Antisite disorder in OsSi in Pm-3m (long-range order parameter 0.75, where 1 is ordered and 0 random, begun with parallel moments) was studied in GGA-PBEsol (remark: the lattice partly rebuilt itself on relaxing; relaxed without spin), where its rms displacement u_rms of atoms from their lattice sites equals 0.35 Å and its largest principal strain against the perfect crystal at equal volume, in any cell, uncertain by up to 2 points equals 2.6 %.

Within GGA-PBEsol, Ta randomly substituted for Sc in Al3Sc in Pm-3m (2.9 per 100 lattice sites, or 12% of the Sc sites) is found to have an rms displacement u_rms of atoms from their lattice sites of 0.02 Å and a largest principal strain against the perfect crystal at equal volume, in any cell, uncertain by up to 2 points of 0.1 %.

Within GGA-PBEsol, randomly placed Cl atoms on Si sites in NiSi in Pnma (3.1 per 100 lattice sites, or 6% of the Si sites) is found to have an rms displacement u_rms of atoms from their lattice sites of 0.08 Å and a largest principal strain against the perfect crystal at equal volume, in any cell, uncertain by up to 2 points of 0.9 %.

Randomly placed Ga atoms on Ir sites in Ir in Fm-3m (2.9 per 100 lattice sites) was studied in GGA-PBEsol, where its rms displacement u_rms of atoms from their lattice sites equals 0.01 Å and its largest principal strain against the perfect crystal at equal volume, in any cell, uncertain by up to 2 points equals 0.1 %.